PET-OMat-S (machine-learned potential) gives Sb substituting for P (4-fold site) in RbZn4P3 (space group R-3m) (1 in 12) a substitution energy E<sub>sub</sub> of 0.9 eV. rVV10 predicts that Al substituting for Sn (site 4 of 7) in MgSn7O8 (space group I4mm) (1 in 14) (remark: doubtful) has a substitution energy E<sub>sub</sub> of -1.1 eV. rev-vdW-DF2 predicts that Br substituting for Se (site 1 of 2) in Ta2WSe2Te4 (space group P3m1) (1 in 8) (remark: doubtful: it includes the strain energy of another functional's geometry) has a substitution energy E<sub>sub</sub> of 0.9 eV. LDA predicts that K<sub>W</sub> in orthorhombic WAlO<sub>4</sub> (space group Cmmm) (on 1 of 4 sublattice sites) (remark: doubtful: it includes the strain energy of another functional's geometry) has a substitution energy E<sub>sub</sub> of 5.2 eV. r²SCAN+SOC predicts that Zn<sub>Cu</sub> in orthorhombic Sc<sub>2</sub>CuSi<sub>3</sub> (space group Fmmm) (on 1 of 6 sublattice sites) has a substitution energy E<sub>sub</sub> of 0.7 eV. WC gives Sb<sub>Si</sub> (6-fold site) in triclinic Fe<sub>3</sub>Al<sub>2</sub>Si<sub>3</sub> (space group P-1) (on 1 of 12 sublattice sites) (remark: doubtful: it includes the strain energy of another functional's geometry) a substitution energy E<sub>sub</sub> of 2.0 eV. r²SCAN predicts that Al<sub>Sn</sub> (site 1 of 4) in trigonal SnSiGe<sub>2</sub> (space group P3m1) (on 1 of 12 sublattice sites) has a substitution energy E<sub>sub</sub> of -0.4 eV. r²SCAN gives Pt<sub>Ni</sub> in hexagonal CoNiAl<sub>6</sub> (space group P-6m2) (on 1 of 4 sublattice sites) a substitution energy E<sub>sub</sub> of -0.9 eV. r²SCAN gives As<sub>P</sub> (site 2 of 3) in tetragonal Y<sub>2</sub>RuNi<sub>3</sub>P<sub>4</sub> (space group P-4m2) (on 1 of 16 sublattice sites) a substitution energy E<sub>sub</sub> of 0.7 eV. BEEF-vdW predicts that Ni substituting for Ir (site 1 of 2) in Y2Ir4RhB4 (space group Fmmm) (1 in 12) (remark: doubtful: it includes the strain energy of another functional's geometry) has a substitution energy E<sub>sub</sub> of 0.8 eV. SevenNet-l3i5 (machine-learned potential) gives W<sub>Ti</sub> in rhombohedral Ti<sub>2</sub>NbTa<sub>2</sub>C<sub>5</sub> (space group R-3m) (on 1 of 8 sublattice sites) a substitution energy E<sub>sub</sub> of 1.9 eV. rVV10 gives Ti substituting for Hf (site 1 of 2) in Hf4TaSe10 (space group P-1) (1 in 8) a substitution energy E<sub>sub</sub> of 0.6 eV. PBEsol predicts that Nb<sub>Ti</sub> in L12 TiPt<sub>3</sub> (on 1 of 8 sublattice sites) has a substitution energy E<sub>sub</sub> of 1.3 eV. PET-OMat-S (machine-learned potential) predicts that Sn<sub>In</sub> in tetragonal Ti<sub>3</sub>Cu<sub>4</sub>In (space group P4/mmm) (on 1 of 4 sublattice sites) has a substitution energy E<sub>sub</sub> of -0.2 eV. r²SCAN+D3(BJ)-ATM+SOC predicts that Li<sub>Mg</sub> in cubic Ca<sub>4</sub>MgAu (space group F-43m) (on 1 of 4 sublattice sites) has a substitution energy E<sub>sub</sub> of 0.2 eV. r²SCAN+rVV10+SOC gives Sn substituting for Zr in c-Zr3N4 (space group I-43d) (1 in 12) a substitution energy E<sub>sub</sub> of 5.8 eV.